Calculated properties

compound & space group & case & theory & remark & result \\
\hline
α-cristobalite SiO2(101) with 4.9 single silanols per nm² & - & reaction O-AlMe2* + MeOH → O-AlMe(OMe)* + CH4 (co-reactant's ligand exchange; following O-H* + AlMe3 → O-AlMe2* + CH4; the grafted Al is bonded to one O and one OH of the surface), 1.63 nm² cell & transition-state theory on RPBE//r2SCAN+rVV10 & r2SCAN+rVV10 missed its lab check on barriers & log10 of the rate constant (s⁻¹) for reaction from the adsorbed state at 100 °C 4.2; log10 of the rate constant (s⁻¹) for reaction from the adsorbed state at 200 °C 5.8; log10 of the rate constant (s⁻¹) for reaction from the adsorbed state at 300 °C 6.9; log10 of the rate constant (s⁻¹) for reaction from the adsorbed state at 400 °C 7.7 \\
amorphous 2:3:1 indium-gallium-zinc oxide & - & Ga atom (bonded to 5 O; 3.75 Å from the defect) at interstitial H (charge -1; as H on metal; nearest metals Zn at 1.7 Å, Ga at 2.0 Å, In at 2.2 Å, In at 2.3 Å and Zn at 2.9 Å) & DFT (r2SCAN) & such values missed their lab check; a learned potential made the glass; usually not the lowest form at this charge & C_Q (e²qQ/h) of ⁷¹Ga 10.7 MHz; asymmetry parameter of the nuclear quadrupole interaction 0.52 \\
amorphous In-Ga oxide (In:Ga = 2:1) & - & O atom (bonded to 4 In; 3.27 Å from the defect) at interstitial H (charge +1; as a hydroxyl; nearest metals In at 2.5 Å, Ga at 2.6 Å, In at 2.6 Å, Ga at 2.8 Å and In at 2.8 Å) & LAK on r2SCAN geometries & such values missed their lab check; a learned potential made the glass & oxygen-17 quadrupolar coupling C_Q 3.78 MHz \\
a-InGaO (In:Ga = 1:1) & - & Ga atom (bonded to 4 O; 3.48 Å from the defect) at an O vacancy with one H 3.0 Å away (charge +1; as H on metal; the missing O was bonded to 2 In and 2 Ga; the metals nearest to the vacant site are In at 2.2 Å, Ga at 2.4 Å, Ga at 2.4 Å, In at 2.8 Å and Ga at 3.4 Å) & DFT (r2SCAN) & such values missed their lab check; a learned potential made the glass & C_Q (e²qQ/h) of ⁷¹Ga -14.5 MHz; asymmetry parameter of the nuclear quadrupole interaction 0.70 \\
gas-phase ligand exchange Ru(Me-amd)2(CO)2 + SiH2I2 → Ru(Me-amd)I(CO)2 + SiH2IN(C(CH3)(NCH3))(CH3) & - & Me-amd: N,N'-dimethylacetamidinate & transition-state theory with Eckart tunneling on ωB97M-V//ωB97X-D3(BJ) & not checked against measurements; overstated, as the saddle lies below the reactants & log10 of the per-collision reaction probability at 100 °C in the high-pressure limit -5.8; log10 of the per-collision reaction probability at 200 °C in the high-pressure limit -6.2; log10 of the per-collision reaction probability at 300 °C in the high-pressure limit -6.5; log10 of the per-collision reaction probability at 400 °C in the high-pressure limit -6.6 \\
the gas-phase dissociation WCp2H2 → WCpH2 + Cp & - & - & CCSD(T)//ωB97X-D3(BJ) & not checked against measurements; some of this molecule's thresholds have a large triples correction; a ground state's spin is unsure & bond strength (BDE, 0 K) 5.69 eV \\
ZnTe & F-43m & In on Zn's site, charge +1, no free-carrier scattering, 1e20 defects/cm³ & HSE06 (partly with r2SCAN force constants) + T-matrix and Boltzmann transport & the same calculation in r2SCAN missed its lab check on dopants that give free carriers; the defect's scattering is probably a little low; the change in the bonds probably reaches beyond the atoms calculated & lattice thermal conductivity at room temperature with defect scattering from force-constant changes only 17.1 W/m·K \\
Mg1 O1 & Fm3̄m & As substitutional on Mg (AsMg), defect charge of +1 & PBEsol (partly with r2SCAN force constants) + T-matrix & not checked against measurements; the defect's scattering is probably a little low; a charged defect's resonance can depend on the cell's size & frequency of the lowest phonon-scattering resonance, sharp or broad, determined from scattering phase shifts 4.8 THz \\